Computed values

crystal	space group	method	result
TlSrVS4	P21/m	r2SCAN+rVV10	E above hull 0.0 meV/atom; E_coh 4.38 eV atom⁻¹; density 4.31 g/cm3; E_form (SOC) -1.276 eV atom⁻¹
Hf5Si3	P63/mcm	r²SCAN	minimum hafnium–silicon bond distance d_min 2.70 angstrom; smallest hafnium–hafnium separation d_min 2.74 angstrom
MnC6H2O4N2·2H2O	P-1, no. 2	r2SCAN+rVV10	electron m* at 15° relative to the a axis 1.1 mₑ; effective electron mass at 20° to the [111] direction 3.2 mₑ; effective electron mass at 7° to the [01−1] direction 4.4 mₑ
La2NiRhGe4	Amm2, no. 38	r²SCAN	average interband dielectric loss factor ε″ over the 800–2500 nm band 26
ordered Sr0.5Ca0.5Y2S4	R3m, no. 160	r2SCAN+rVV10	minimum yttrium–sulfur bond distance d_min 2.61 angstrom; minimum calcium–sulfur bond distance d_min 2.67 angstrom; minimum strontium–sulfur bond distance d_min 2.89 angstrom
ordered TeIBr	P1, no. 1	r2SCAN+rVV10	me* 0.55 mₑ
Pd8Cu2Ga	C2/m, no. 12	r²SCAN	absorption cross section per unit volume of a small sphere in water from 400 to 700 nm 17 μm²/μm³; absorption cross section per unit volume of a small sphere in water from 700 to 1350 nm 3.8 μm²/μm³
ScPSe2S2	P-1, no. 2	r2SCAN+rVV10	EFG tensor eigenvalue Vzz for Sc -1.58 ×10²¹ V/m²; ηQ(Sc) 0.72; abs(CQ) for Sc 8.41 MHz; highest zero-field quadrupole resonance frequency of the Sc nuclei 1.70 MHz; EFG tensor eigenvalue Vzz for P -1.50 ×10²¹ V/m²; ηQ(P) 0.11
K2NaOI	P4/mmm, no. 123	r2SCAN+rVV10	occupation n_3p per K atom 6.0; centre of gravity of the occupied K 3p states with respect to the top of the valence band -13.64 eV; occupation n_2p per O atom 5.4; centre of gravity of the occupied O 2p states with respect to the top of the valence band -0.47 eV; occupation n_5p per I atom 5.6; centre of gravity of the occupied I 5p states with respect to the top of the valence band -3.43 eV
Sr3Ir2H12	P-3m1	r2SCAN shifted to the HSE06 gap	refractive index n (λ → ∞) 1.99; high-frequency relative permittivity 3.95; n(589 nm) 2.04; double refraction at long wavelengths 0.004; birefringence Δn at 589 nm 0.006; Abbe number 29
Fr3Y(AsO4)2	P-3m1, no. 164	r²SCAN	mh (∥ ab) 8.8 mₑ; c-axis hole effective mass 4.1 mₑ
C2H8Li2N8O8	C2/c, no. 15	r2SCAN+rVV10	stiffness coefficient c11 82.9 GPa; stiffness coefficient c12 32.8 GPa; stiffness coefficient c13 28.6 GPa; stiffness coefficient c22 91.7 GPa; stiffness coefficient c23 14.2 GPa; stiffness coefficient c33 41.3 GPa
LaAsSe	P21/m, no. 11	r2SCAN+rVV10	occupation n_4p per Se atom 4.6; mean energy of the filled selenium 4p states measured from the Fermi level -2.32 eV
C10H8Br4Cu2S8	P21/c, no. 14	r2SCAN+rVV10	reflectance at a wavelength of 450 nm 17 %; reflectance at a wavelength of 550 nm 14 %; reflectance at a wavelength of 633 nm 11 %; reflectance at a wavelength of 650 nm 10 %
CoPd2Al2	Cmmm	r²SCAN	average Bader charge of Co -1.97 e; average Bader charge of Pd -1.03 e; average Bader charge of Al 2.02 e
Na2AgSbI6	R3, no. 146	r2SCAN+rVV10	EFG tensor eigenvalue Vzz for Ag -0.145 ×10²¹ V/m²; ηQ(Ag) 0.00; EFG tensor eigenvalue Vzz for Sb 0.42 ×10²¹ V/m²; ηQ(Sb) 0.00; abs(CQ) for Sb 5.53 MHz; highest zero-field quadrupole resonance frequency of the Sb nuclei 1.66 MHz
LaGe3	R-3m, no. 166	r²SCAN	Drude plasma frequency 5.12 eV; RMS Fermi velocity 7.14 ×10⁵ m/s; ρλ 14.8 ×10⁻¹⁶ Ω m²; minimum plasma frequency 4.08 eV; largest intraband plasma frequency 6.74 eV; ρλ along the most favorable axis 9.66 ×10⁻¹⁶ Ω m²
HfTiN	P3m1	r²SCAN	unscreened Drude plasma energy 3.86 eV; lowest of the three principal unscreened plasma energies 3.80 eV; lowest plasmon energy 15.45 eV; αs (opaque sample) 50 %; daylight transmittance of a 10 nm film 29 %; energy width ΔE of the hyperbolic window 0.00 eV
C4H14F6N8S2Si	P-1, no. 2	r2SCAN+rVV10 shifted to the HSE06 gap	refractive index n (λ → ∞) 1.69; high-frequency relative permittivity 2.84; n(589 nm) 1.72; double refraction at long wavelengths 0.327; birefringence Δn at 589 nm 0.368; Abbe number 26
CsFeP2S7	C2, no. 5	r2SCAN+rVV10	hole mass 7° off [10−1] 2.3 mₑ; b-axis hole mass mh,b 3.0 mₑ; hole mass 8° off [101] 3.8 mₑ
HfRuZn4	F-43m, no. 216	r²SCAN	ratio of bulk to shear moduli (K/G) 1.65; speed of sound (longitudinal) 5.25 km s⁻¹; transverse wave speed cT 3.04 km s⁻¹; average elastic wave velocity vm 3.37 km s⁻¹; Debye characteristic temperature 415 K; amorphous limit of the lattice thermal conductivity 1.1 W/m·K
Zr4CAs2N	P-3m1, no. 164	r²SCAN	(ρλ)_max (worst transport axis) 33.1 ×10⁻¹⁶ Ω m²
Ca2IrAg	P4/mmm	r²SCAN	absorption cross section per unit volume of a small sphere in water from 400 to 700 nm 32 μm²/μm³; absorption cross section per unit volume of a small sphere in water from 700 to 1350 nm 3.6 μm²/μm³
Hf3Ti3GaSb2	P-62m	r²SCAN	Drude plasma frequency 1.71 eV; RMS Fermi velocity 2.82 ×10⁵ m/s; ρλ 51.3 ×10⁻¹⁶ Ω m²; minimum plasma frequency 1.25 eV; largest intraband plasma frequency 2.37 eV; ρλ along the most favorable axis 27.8 ×10⁻¹⁶ Ω m²
WCrMnGa	F-43m	r²SCAN	reflectance at a wavelength of 450 nm 61 %; reflectance at a wavelength of 550 nm 57 %; reflectance at a wavelength of 633 nm 53 %; reflectance at a wavelength of 650 nm 53 %
HfAu4Zn5	P4/mmm, no. 123	r²SCAN	heat of formation -0.23 eV atom⁻¹
LaIrCuGe2	I-4m2, no. 119	r²SCAN	mean atomic volume 18.6 A^3/atom
Sc3Pd2In3	P-62m, no. 189	r²SCAN	bulk modulus 93 GPa
HfRuGa2	P21/m, no. 11	r²SCAN	smallest gallium–gallium separation d_min 2.48 angstrom; minimum ruthenium–gallium bond distance d_min 2.54 angstrom; minimum hafnium–ruthenium bond distance d_min 2.71 angstrom
Zr3CSb	Cmcm, no. 63	r²SCAN	EFG tensor eigenvalue Vzz for C -0.27 ×10²¹ V/m²; ηQ(C) 0.83; EFG tensor eigenvalue Vzz for Sb 5.47 ×10²¹ V/m²; ηQ(Sb) 0.46; abs(CQ) for Sb 71.8 MHz; highest zero-field quadrupole resonance frequency of the Sb nuclei 20.7 MHz
Ta2Nb4C3S3	C2/c, no. 15	r²SCAN	mean atomic volume 13.8 A^3/atom
ordered K0.5Na0.5TaO3	P4/mmm, no. 123	r²SCAN	r2SCAN band gap without spin-orbit coupling 2.71 eV